Computed values

DFT (PBEsol) run on Ni2PtCo in Cmmm finished: net magnetic moment μ = 0.83 μ_B/atom
DFT (PBE) run on CrZrN2 in P-3m1, fixed ZrMoN2 cell finished: net magnetic moment μ = 0.57 μ_B/atom